Simulation summary

At the r2SCAN + spin-orbit coupling level, Cu3PO4 (P-43m) (remark: The undoped crystal's own electrons and holes change the coefficient by 10 μV/K or more up to 10²¹ per cm³ at 300 K, up to 10²¹ at 600 K and up to 10²¹ at 900 K, and the second set's often at heavier doping and lower temperature too. Those values, of which some even have their sign reversed, hang on the overlap, and on giving electrons and holes the same relaxation time. r2SCAN can close a real gap. HSE06 gives these bands a gap of 1.15 eV) shows an intrinsic thermopower at 300 K with a scattering rate proportional to the density of states of -128 μV/K, an intrinsic thermopower at 600 K with a scattering rate proportional to the density of states of -91 μV/K and an intrinsic thermopower at 900 K with a scattering rate proportional to the density of states of -75 μV/K.
At the r2SCAN + spin-orbit coupling level, intermetallic BaIn (Cmcm) (remark: The undoped crystal's own electrons and holes change the coefficient by 10 μV/K or more up to 10²¹ per cm³ at 300 K, up to 10²¹ at 600 K and up to 10²¹ at 900 K, and the second set's often at heavier doping and lower temperature too. Those values, of which some even have their sign reversed, hang on the overlap, and on giving electrons and holes the same relaxation time. r2SCAN can close a real gap. HSE06 gives these bands no gap) shows an intrinsic thermopower at 300 K with a scattering rate proportional to the density of states of -8 μV/K, an intrinsic thermopower at 600 K with a scattering rate proportional to the density of states of 7 μV/K and an intrinsic thermopower at 900 K with a scattering rate proportional to the density of states of 12 μV/K.
At the r2SCAN + spin-orbit coupling level, barium copper thorium sulfide (Ba2Cu2ThS5) (C2/m) (remark: The undoped crystal's own electrons and holes change the coefficient by 10 μV/K or more up to 10¹⁸ per cm³ at 900 K, and the second set's often at heavier doping and lower temperature too. Those values hang on the gap, and on giving electrons and holes the same relaxation time. r2SCAN usually makes a gap too narrow. HSE06 gives these bands a gap of 1.72 eV) shows an intrinsic thermopower at 600 K with a scattering rate proportional to the density of states of -863 μV/K and an intrinsic thermopower at 900 K with a scattering rate proportional to the density of states of -602 μV/K.
At the HSE06 + spin-orbit coupling level, zirconium ruthenium platinum antimonide (Zr2RuPtSb2) (I-42d) shows an intrinsic thermopower at 900 K with a scattering rate proportional to the density of states of 178 μV/K.
According to r2SCAN + spin-orbit coupling, PdSnSe4 (C2/m) (remark: The undoped crystal's own electrons and holes change the coefficient by 10 μV/K or more up to 10¹⁹ per cm³ at 300 K, up to 10¹⁹ at 600 K and up to 10²⁰ at 900 K, and the second set's often at heavier doping and lower temperature too. Those values, of which some even have their sign reversed, hang on the gap, and on giving electrons and holes the same relaxation time. r2SCAN usually makes a gap too narrow. HSE06 gives these bands a gap of 0.32 eV) has an intrinsic thermopower at 300 K with a scattering rate proportional to the density of states of 192 μV/K, an intrinsic thermopower at 600 K with a scattering rate proportional to the density of states of 128 μV/K and an intrinsic thermopower at 900 K with a scattering rate proportional to the density of states of 101 μV/K.
At the r2SCAN + spin-orbit coupling level, zinc gallium rhodium oxide (Zn3GaRhO6) (R3m) (remark: The undoped crystal's own electrons and holes change the coefficient by 10 μV/K or more up to 10¹⁸ per cm³ at 600 K and up to 10¹⁹ at 900 K, and the second set's often at heavier doping and lower temperature too. Those values, of which some even have their sign reversed, hang on the gap, and on giving electrons and holes the same relaxation time. r2SCAN usually makes a gap too narrow. HSE06 gives these bands a gap of 2.30 eV; The holes are so heavy that they may hop rather than move in bands, which the calculation assumes) shows an intrinsic thermopower at 600 K with a scattering rate proportional to the density of states of -680 μV/K and an intrinsic thermopower at 900 K with a scattering rate proportional to the density of states of -454 μV/K.
At the HSE06 + spin-orbit coupling level, Sn5SeS4 (C2/m) shows an intrinsic thermopower at 300 K with a scattering rate proportional to the density of states of 22 μV/K, an intrinsic thermopower at 600 K with a scattering rate proportional to the density of states of 27 μV/K and an intrinsic thermopower at 900 K with a scattering rate proportional to the density of states of 33 μV/K.
At the r2SCAN + spin-orbit coupling level, Cu2ZnGeSe2S2 (Pmn21) (remark: The undoped crystal's own electrons and holes change the coefficient by 10 μV/K or more up to 10¹⁸ per cm³ at 600 K and up to 10¹⁹ at 900 K, and the second set's often at heavier doping and lower temperature too. Those values, of which some even have their sign reversed, hang on the gap, and on giving electrons and holes the same relaxation time. r2SCAN usually makes a gap too narrow. HSE06 gives these bands a gap of 1.45 eV) shows an intrinsic thermopower at 600 K with a scattering rate proportional to the density of states of -521 μV/K and an intrinsic thermopower at 900 K with a scattering rate proportional to the density of states of -346 μV/K.
According to r2SCAN + spin-orbit coupling, GaGeSb (P-3m1) (remark: The undoped crystal's own electrons and holes change the coefficient by 10 μV/K or more up to 10²⁰ per cm³ at 300 K, up to 10²⁰ at 600 K and up to 10²⁰ at 900 K, and the second set's often at heavier doping and lower temperature too. Those values hang on the overlap, and on giving electrons and holes the same relaxation time. r2SCAN can close a real gap. HSE06 gives these bands no gap) has an intrinsic thermopower at 300 K with a scattering rate proportional to the density of states of -24 μV/K, an intrinsic thermopower at 600 K with a scattering rate proportional to the density of states of -43 μV/K and an intrinsic thermopower at 900 K with a scattering rate proportional to the density of states of -51 μV/K.
At the HSE06 + spin-orbit coupling level, SrCaMgAsP (Cmc21) shows an intrinsic thermopower at 900 K with a scattering rate proportional to the density of states of -739 μV/K.
At the r2SCAN + spin-orbit coupling level, K2Se3 (Cmc21) (remark: The undoped crystal's own electrons and holes change the coefficient by 10 μV/K or more up to 10¹⁹ per cm³ at 900 K, and the second set's often at heavier doping and lower temperature too. Those values, of which some even have their sign reversed, hang on the gap, and on giving electrons and holes the same relaxation time. r2SCAN usually makes a gap too narrow. HSE06 gives these bands a gap of 1.49 eV) shows an intrinsic thermopower at 600 K with a scattering rate proportional to the density of states of -803 μV/K and an intrinsic thermopower at 900 K with a scattering rate proportional to the density of states of -563 μV/K.
According to r2SCAN + spin-orbit coupling, titanium sulfide (TiS2) (P63mc) (remark: The undoped crystal's own electrons and holes change the coefficient by 10 μV/K or more up to 10¹⁸ per cm³ at 300 K, up to 10²⁰ at 600 K and up to 10²⁰ at 900 K, and the second set's often at heavier doping and lower temperature too. Those values hang on the gap, and on giving electrons and holes the same relaxation time. r2SCAN usually makes a gap too narrow. HSE06 gives these bands a gap of 0.68 eV) has an intrinsic thermopower at 300 K with a scattering rate proportional to the density of states of 324 μV/K, an intrinsic thermopower at 600 K with a scattering rate proportional to the density of states of 179 μV/K and an intrinsic thermopower at 900 K with a scattering rate proportional to the density of states of 134 μV/K.
At the r2SCAN + spin-orbit coupling level, Ag8Te3Se (P1) (remark: The undoped crystal's own electrons and holes change the coefficient by 10 μV/K or more up to 10¹⁹ per cm³ at 600 K and up to 10²⁰ at 900 K, and the second set's often at heavier doping and lower temperature too. Those values, of which some even have their sign reversed, hang on the gap, and on giving electrons and holes the same relaxation time. r2SCAN usually makes a gap too narrow. HSE06 gives these bands a gap of 0.56 eV) shows an intrinsic thermopower at 300 K with a scattering rate proportional to the density of states of -530 μV/K, an intrinsic thermopower at 600 K with a scattering rate proportional to the density of states of -280 μV/K and an intrinsic thermopower at 900 K with a scattering rate proportional to the density of states of -194 μV/K.
At the r2SCAN + spin-orbit coupling level, platinum gallium phosphide (Pt5GaP) (P4/mmm) (remark: The undoped crystal's own electrons and holes change the coefficient by 10 μV/K or more up to 10²⁰ per cm³ at 300 K, up to 10²¹ at 600 K and up to 10²¹ at 900 K, and the second set's often at heavier doping and lower temperature too. Those values, of which some even have their sign reversed, hang on the overlap, and on giving electrons and holes the same relaxation time. r2SCAN can close a real gap. HSE06 gives these bands no gap) shows an intrinsic thermopower at 300 K with a scattering rate proportional to the density of states of 4 μV/K, an intrinsic thermopower at 600 K with a scattering rate proportional to the density of states of 7 μV/K and an intrinsic thermopower at 900 K with a scattering rate proportional to the density of states of 8 μV/K.
At the HSE06 + spin-orbit coupling level, silver cadmium tin sulfide (Ag2CdSnS4) (Pmn21) shows an intrinsic thermopower at 900 K with a scattering rate proportional to the density of states of -786 μV/K.
At the r2SCAN + spin-orbit coupling level, calcium magnesium germanide (CaMgGe) (P-62m) (remark: The undoped crystal's own electrons and holes change the coefficient by 10 μV/K or more up to 10¹⁸ per cm³ at 300 K, up to 10¹⁹ at 600 K and up to 10²⁰ at 900 K, and the second set's often at heavier doping and lower temperature too. Those values, of which some even have their sign reversed, hang on the gap, and on giving electrons and holes the same relaxation time. r2SCAN usually makes a gap too narrow. HSE06 gives these bands a gap of 0.24 eV) shows an intrinsic thermopower at 300 K with a scattering rate proportional to the density of states of -138 μV/K, an intrinsic thermopower at 600 K with a scattering rate proportional to the density of states of -90 μV/K and an intrinsic thermopower at 900 K with a scattering rate proportional to the density of states of -71 μV/K.
At the HSE06 + spin-orbit coupling level, barium yttrium copper selenide (BaYCuSe3) (Cmcm) shows an intrinsic thermopower at 900 K with a scattering rate proportional to the density of states of -559 μV/K.